DFT results

Li2NaRbS2 [P4mm] | PET-OMat-S (machine-learned potential) (remark: without LO-TO splitting) | top zone-centre optical mode: 425 cm⁻¹
HgHfCl6 [R-3] | GGA-PBEsol (remark: without LO-TO splitting) | top zone-centre optical mode: 335 cm⁻¹
CuKCs2F6 [Fm-3m], -2.4% biaxial strain in the (111) plane | HSE (remark: without LO-TO splitting) | top zone-centre optical mode: 502 cm⁻¹
SnSc3O [Pm-3m] | AM05 (remark: without LO-TO splitting) | top zone-centre optical mode: 450 cm⁻¹